Simulation summary

Task: estimate the PBEsol at r²SCAN's lattice result for a N substitutional on O complexed with an O-site vacancy (NO–VO) in IGZO (InGaZnO$_4$) (P2/m) (Ga and Zn ordered in rows, charge -1, C1 symmetry).
Answer: mean distance from N to 2 Ga neighbours (for the defect's N) 1.883 Å